DFT results

According to r2SCAN+rVV10, Ga4TeSe2S (space group Cm) has a formation energy per atom of -0.62 eV per atom.
At the DFT-PBEsol level, Hg3MgSe2Te2 (space group R3m) shows a formation energy per atom of -0.38 eV per atom.
At the r2SCAN+SOC level, CsZnInF6 (space group P312) shows a formation energy per atom of -2.81 eV per atom.
According to r2SCAN+rVV10, TiCoGe2Si2 (space group R3m) has a formation energy per atom of -0.26 eV per atom.